DFT results

Within r2SCAN meta-GGA, potassium sodium tantalum oxide (KNaTa2O6) (space group P4/mmm) is found to have a dNN(Ta–O) of 1.98 Å, a dNN(Na–O) of 2.79 Å and a dNN(K–O) of 2.81 Å.
Mg3Ni8In intermetallic (space group R3m) was studied in r2SCAN meta-GGA, where its shortest Ni–Ni bond length equals 2.39 Å, its dNN(Mg–Ni) equals 2.78 Å and its dNN(Ni–In) equals 2.81 Å.
TmMn12 intermetallic (space group I-4m2) was studied in r2SCAN meta-GGA, where its shortest Mn–Mn bond length equals 2.50 Å and its dNN(Tm–Mn) equals 3.11 Å.
cesium strontium iridium oxide (Cs2Sr2IrO6) (space group C2/m) was studied in r2SCAN meta-GGA, where its dNN(Ir–O) equals 1.96 Å, its dNN(Sr–O) equals 2.49 Å and its dNN(Cs–O) equals 2.95 Å.
SrBa2SbO6 (space group R-3) was studied in r2SCAN meta-GGA, where its dNN(Sb–O) equals 1.99 Å, its dNN(Sr–O) equals 2.42 Å and its dNN(Ba–O) equals 2.73 Å.
CaAgBi intermetallic (space group Pnma) was studied in r2SCAN+rVV10, where its dNN(Ag–Bi) equals 2.95 Å and its dNN(Ca–Bi) equals 3.21 Å.
SrNiRhAl5 intermetallic (space group Imm2) was studied in r2SCAN meta-GGA, where its dNN(Ni–Al) equals 2.26 Å, its dNN(Rh–Al) equals 2.35 Å and its dNN(Sr–Ni) equals 3.30 Å.
CuAg3 (space group C2/m) was studied in r2SCAN meta-GGA, where its shortest Cu–Cu bond length equals 2.47 Å, its dNN(Cu–Ag) equals 2.68 Å and its shortest Ag–Ag bond length equals 2.87 Å.
Within r2SCAN meta-GGA, Ta12O33As (space group C2) is found to have a dNN(As–O) of 1.68 Å and a dNN(Ta–O) of 1.81 Å.
sodium silver gold telluride (Na2AgAuTe2) (space group P-6m2) was studied in r2SCAN+rVV10, where its dNN(Ag–Te) equals 2.71 Å, its dNN(Au–Te) equals 2.71 Å and its dNN(Na–Ag) equals 3.38 Å.
Within r2SCAN+rVV10, Th6PSe3S2 (space group C2/m) is found to have a dNN(Th–P) of 2.84 Å, a dNN(Th–S) of 2.85 Å and a dNN(Th–Se) of 2.99 Å.
Within r2SCAN meta-GGA, Na2Ba3Pd intermetallic (space group Cmmm) is found to have a dNN(Ba–Pd) of 3.17 Å and a shortest Na–Na bond length of 3.67 Å.
Within r2SCAN+rVV10, Na2Ag3Cl8 (space group C2/m) is found to have a dNN(Ag–Cl) of 2.41 Å and a dNN(Na–Cl) of 2.79 Å.
Within r2SCAN+rVV10, cesium rubidium cadmium bromide (Cs3RbCd2Br8) (space group P-3m1) is found to have a dNN(Cd–Br) of 2.52 Å, a dNN(Rb–Br) of 3.17 Å and a dNN(Cs–Br) of 3.42 Å.
Within r2SCAN meta-GGA, Sr3In intermetallic (space group P4/mmm) is found to have a dNN(Sr–In) of 3.51 Å and a shortest Sr–Sr bond length of 3.88 Å.
Within r2SCAN+rVV10, thallium copper thorium selenide (Tl2Cu2ThSe4) (space group C2/m) is found to have a dNN(Cu–Se) of 2.46 Å, a dNN(Th–Se) of 2.90 Å and a dNN(Tl–Se) of 3.22 Å.